r2SCAN gives As in an interstitial position (As$_\text{i}$) in diamond cubic silicon (net charge +1 e) (remark: such values missed their lab check; one k-point can split like atoms by about 0.3 eV; the frozen core may make Si's shifts 10 to 20% too large) a defect-induced change in the 2p binding energy of one silicon atom 2.2 Å from the center of the defect (initial-state model, relative to the perfect crystal) of 1.03 eV, a Si 2p core-electron binding energy shift ΔCEBE referenced to defect-free bulk (initial-state model, mean of 2 atoms at a distance of 2.4 Å from the defect centre) of 0.67 eV, a Si 2p core-electron binding energy shift ΔCEBE referenced to defect-free bulk (initial-state model, mean of 2 atoms at a distance of 2.9 Å from the defect centre) of 0.34 eV, a defect-induced change in the 2p binding energy of one silicon atom 3.1 Å from the center of the defect (initial-state model, relative to the perfect crystal) of 0.31 eV, a silicon 2p initial-state core-level shift (CLS) in binding energy with respect to the pristine crystal, for the one atom with the lower value among 2 inequivalent types 3.2 Å from the center of the defect of 0.31 eV and an initial-state chemical shift of the silicon 2p binding energy, referenced to the perfect lattice, for the atom with the higher value of 2 distinct kinds lying 3.2 Å from the centre of the defect of 0.39 eV.